Simulation summary

## AlGaY$_4$N$_6$ (C2/m)
mBEEF results
directional harmonic mean hole mass ⟨1/m$_h$*⟩⁻¹: 0.562 m0

## BiZn$_2$SbO$_6$ (R$\bar{3}$)
PBEsol results
average volume per atom: 13.2 Å³/atom

## Pt$_2$PbS$_3$Se$_3$ (Cm)
rev-vdW-DF2 results
⟨d$_{NN}$⟩ (Pb site, 6-fold coordination): 2.768 Å

## GaW$_2$C (P6$_3$/mmc)
MS0 results
formation energy from the elements: 0.18 eV atom⁻¹